Calculated properties

When Er substituting for Ag in chalcopyrite AgAlS2 (space group I-42d) (1 in 8) is calculated with PBEsol (remark: doubtful), the total magnetization of the cell is 1.932 μ_B and the highest spin magnetic moment among all atomic sites is 2.092 μ_B.